First-principles data

Q: What does r²SCAN give for amorphous Si53Ca27Ti20 oxide (remark: a learned potential made the glass)?
A: The total dielectric constant (electronic + ionic) is 9.17.

Q: What does r2SCAN with HSE06's shift give for glassy In₀.₆₅W₀.₁₈Ge₀.₁₁Si₀.₀₆O₁.₈₅₅ (remark: a learned potential made the glass)?
A: The theoretical optical band gap (Tauc) is 3.36 eV and the index of refraction (n) for 633 nm light is 1.993.

Task: estimate the r²SCAN result for amorphous Mo79Ti21 (remark: a learned potential made the glass).
Answer: material density 8.791 g/cc, CN_avg 13.0, mean bond length ⟨d⟩ 2.896 angstrom and formation energy 0.225 eV/atom

Task: estimate the r²SCAN result for glassy Sr₀.₅Ta₀.₅O₁.₇₅ (remark: a learned potential made the glass).
Answer: total dielectric constant (electronic + ionic) 14.6

Task: estimate the HSE result for glassy Ge₀.₂₁Si₀.₀₆As₀.₂₇Te₀.₄₆ (remark: a learned potential made the glass).
Answer: theoretical gap without tail states 1.45 eV

Q: What does r2SCAN with HSE06's shift give for amorphous Zr72La18Sc10 oxide (remark: a learned potential made the glass)?
A: The theoretical optical band gap (Tauc) is 5.21 eV and the index of refraction (n) for 633 nm light is 2.159.

Task: estimate the r2SCAN with HSE06's shift result for amorphous Si56La32B12 oxynitride with 41% N (remark: a learned potential made the glass).
Answer: index of refraction (n) for 633 nm light 1.933

Q: What does a learned potential give for glassy Si₀.₁₇As₀.₁₁Sb₀.₁Te₀.₄₅₉S₀.₁₆₁?
A: The mass density ρm is 4.389 g/cc, the number density is 29.73 atoms/nm³ and the ⟨CN⟩ is 2.664.

Task: estimate the r2SCAN with HSE06's shift result for glassy silicon aluminum calcium oxynitride (Al/(Si+Al+Ca) = 0.31, Ca/(Si+Al+Ca) = 0.05, N/(N+O) = 0.12) (remark: a learned potential made the glass).
Answer: theoretical optical band gap (Tauc) 6.13 eV and index of refraction (n) for 633 nm light 1.611

Q: What does r2SCAN with HSE06's shift give for glassy Zn₀.₆₉Zr₀.₁₉In₀.₁₂O₁.₂₅ (remark: a learned potential made the glass)?
A: The index of refraction (n) for 633 nm light is 2.076.

Q: What does r2SCAN+rVV10 give for glassy aluminum lanthanum yttrium oxynitride (La/(Al+La+Y) = 0.06, Y/(Al+La+Y) = 0.06, N/(N+O) = 0.29) (remark: a learned potential made the glass)?
A: The material density is 3.498 g/cc, the modulus of elasticity in tension is 155 GPa, the mean coordination of the cations is 4.47, the mean bond length ⟨d⟩ is 1.932 angstrom and the formation energy is -2.69 eV/atom.

Q: What does r2SCAN+rVV10 give for glassy Al₀.₇₈Mg₀.₁₃P₀.₀₉O₁.₅₂ (remark: a learned potential made the glass)?
A: The material density is 3.036 g/cc, the modulus of elasticity in tension is 135 GPa, the mean coordination of the cations is 4.51, the mean bond length ⟨d⟩ is 1.812 angstrom and the formation energy is -3.11 eV/atom.

Task: estimate the r2SCAN with HSE06's shift result for amorphous Ge48Se45S7 (remark: a learned potential made the glass; this method failed a lab check: Tauc gap, between like materials).
Answer: theoretical optical band gap (Tauc) 0.923 eV

Task: estimate the r²SCAN result for amorphous Ge21Sn6S45Se28 (remark: a learned potential made the glass).
Answer: total dielectric constant (electronic + ionic) 7.20

Task: estimate the r2SCAN with HSE06's shift result for amorphous B54Si22K15Al9 oxide (remark: a learned potential made the glass).
Answer: theoretical optical band gap (Tauc) 7.10 eV and index of refraction (n) for 633 nm light 1.484

Q: What does r²SCAN give for amorphous As25Ge7Se68 (remark: a learned potential made the glass)?
A: The total dielectric constant (electronic + ionic) is 9.22.